First-principles data

crystal  space group  case  method  remark  lattice thermal conductivity at 300 K (1e17 defects/cm³) [W/(m K)]  lattice thermal conductivity at 300 K (1e18 defects/cm³) [W/(m K)]  lattice thermal conductivity at 300 K (1e19 defects/cm³) [W/(m K)]  lattice thermal conductivity at 300 K (1e20 defects/cm³) [W/(m K)]  lattice thermal conductivity at 300 K (1e21 defects/cm³) [W/(m K)]
3C-silicon carbide  F-43m, No. 216  Be replacing Si (Be_Si), charge -1, 1 unpaired electron, no free-carrier scattering  r²SCAN + T-matrix and Boltzmann transport  this method missed its lab check on dopants that give free carriers; the defect's scattering is probably a little low; leaves out scattering by the defect's spin or reorientation; may not be converged in the phonon mesh  504  499  455  290  122